Calculated properties

PET-OMat-S (machine-learned potential) predicts that vanadium(IV) oxide(B) (C2/m, monoclinic) (-0.8% biaxial strain in the (001) plane) has a strain energy of 1.181 meV atom⁻¹ and an average in-plane stress (tensile positive) of -2.038 GPa.

PET-OMAD-S (machine-learned potential) gives ordered Ge₀.₁₂₅Si₀.₈₇₅ (R3m, rhombohedral) (-1.5% biaxial strain in the (0001) plane) a strain energy of 5.427 meV atom⁻¹ and an average in-plane stress (tensile positive) of -2.923 GPa.

rigid-ion Morse (force field) predicts that rock-salt zinc monoxide (Fm-3m, cubic) (-1% biaxial strain in the (111) plane) has a strain energy of 2.310 meV atom⁻¹ and an average in-plane stress (tensile positive) of -4.159 GPa.

SevenNet-0+D3(BJ) (machine-learned potential) predicts that A-type gadolinium sesquioxide (+2.4% uniaxial strain along [0001], other dimensions held) has a strain energy of 4.045 meV atom⁻¹ and an applied uniaxial stress (σ > 0 for tension) of 3.814 GPa.